Formula & System & Theory & Remark & Result \\
\hline
gas-phase reaction WOCl4(NHMe2) → WOCl4 + HNMe2 & - & PBE0-D3(BJ) & this method missed its lab check & DH_298 (bond dissociation enthalpy) 96.7 kJ mol⁻¹; entropy change of the reaction at 298 K and 1 bar 173 J/(mol K) \\
gas-phase reaction WHCl5 → WCl5 + H & - & PBE0-D3(BJ) & not checked against measurements; spin-orbit coupling is treated only roughly & DH_298 (bond dissociation enthalpy) 135.7 kJ mol⁻¹; entropy change of the reaction at 298 K and 1 bar 105 J/(mol K) \\
gas-phase reaction Mo(cod)(CO)4 → Mo(cod)(CO)3 + CO & cod: 1,5-cyclooctadiene & CCSD(T)//PBE0-D3(BJ) & - & DH_298 (bond dissociation enthalpy) 150.9 kJ mol⁻¹ \\
gas-phase reaction CoCp(CO)(OH2) → CoCp(OH2) + CO & - & ωB97M-V//PBE0-D3(BJ) & this method missed its lab check; a ground state's spin is unsure & DH_298 (bond dissociation enthalpy) 121.9 kJ mol⁻¹; Gibbs free energy of reaction at 298 K and 1 bar 78 kJ mol⁻¹; Gibbs free energy of reaction at 500 K and 1 bar 48 kJ mol⁻¹; Gibbs free energy of reaction at 700 K and 1 bar 18 kJ mol⁻¹ \\
gas-phase reaction LaCl3(C2H4) → LaCl3 + C2H4 & - & ωB97M-V//PBE0-D3(BJ) & not checked against measurements & DH_298 (bond dissociation enthalpy) 61.8 kJ mol⁻¹; Gibbs free energy of reaction at 298 K and 1 bar 28 kJ mol⁻¹; Gibbs free energy of reaction at 500 K and 1 bar 3 kJ mol⁻¹; Gibbs free energy of reaction at 700 K and 1 bar -22 kJ mol⁻¹ \\
gas-phase reaction GeMe3(CF3) → GeMe3 + CF3 & - & ωB97M-V//PBE0-D3(BJ) & - & DH_298 (bond dissociation enthalpy) 348.9 kJ mol⁻¹; Gibbs free energy of reaction at 298 K and 1 bar 294 kJ mol⁻¹; Gibbs free energy of reaction at 500 K and 1 bar 256 kJ mol⁻¹; Gibbs free energy of reaction at 700 K and 1 bar 219 kJ mol⁻¹ \\
gas-phase reaction Al(NMe2)2(OH) → Al(NMe2)(OH) + NMe2 & - & PBE0-D3(BJ) & not checked against measurements & DH_298 (bond dissociation enthalpy) 355.5 kJ mol⁻¹; entropy change of the reaction at 298 K and 1 bar 187 J/(mol K) \\
gas-phase reaction SnH3I → SnH3 + I & - & ωB97M-V//PBE0-D3(BJ) in PySCF & - & DH_298 (bond dissociation enthalpy) 257.7 kJ mol⁻¹ \\
gas-phase reaction WO(NH2)4 → WO(NH2)3 + NH2 & - & r2SCAN-D4//PBE0-D3(BJ) & not checked against measurements & DH_298 (bond dissociation enthalpy) 288.5 kJ mol⁻¹ \\
the gas-phase reaction Si(NHiPr)(NMe2)3 → Si(NMe2)3 + NHiPr & - & PBE0-D3(BJ) & not checked against measurements & DH_298 (bond dissociation enthalpy) 421.9 kJ mol⁻¹; entropy change of the reaction at 298 K and 1 bar 224 J/(mol K) \\
gas-phase reaction HfCl3(OtBu) → HfCl2(OtBu) + Cl & - & ωB97M(2)//PBE0-D3(BJ) & not checked against measurements & DH_298 (bond dissociation enthalpy) 510.8 kJ mol⁻¹ \\
gas-phase reaction MoCl5(NMe3) → MoCl5 + NMe3 & - & PBE0-D3(BJ) & this method missed its lab check & DH_298 (bond dissociation enthalpy) 81.7 kJ mol⁻¹; entropy change of the reaction at 298 K and 1 bar 167 J/(mol K) \\
gas-phase reaction GeCl3(O2CH) → GeCl3 + O2CH & - & PBE0-D3(BJ) & not checked against measurements & DH_298 (bond dissociation enthalpy) 342.0 kJ mol⁻¹; entropy change of the reaction at 298 K and 1 bar 179 J/(mol K) \\
the gas-phase reaction AsMe2(NHMe) → AsMe2 + NHMe & - & r2SCAN-D4//PBE0-D3(BJ) & not checked against measurements & DH_298 (bond dissociation enthalpy) 239.0 kJ mol⁻¹ \\
gas-phase reaction SiCl3(NHEt) → SiCl3 + NHEt & - & r2SCAN-D4//PBE0-D3(BJ) & not checked against measurements & DH_298 (bond dissociation enthalpy) 399.1 kJ mol⁻¹ \\
gas-phase reaction CoCp(CO)(py) → CoCp(CO) + pyridine & py: pyridine & ωB97M-V//PBE0-D3(BJ) & this method missed its lab check; a ground state's spin is unsure & DH_298 (bond dissociation enthalpy) 61.7 kJ mol⁻¹; Gibbs free energy of reaction at 298 K and 1 bar 18 kJ mol⁻¹; Gibbs free energy of reaction at 500 K and 1 bar -15 kJ mol⁻¹; Gibbs free energy of reaction at 700 K and 1 bar -47 kJ mol⁻¹ \\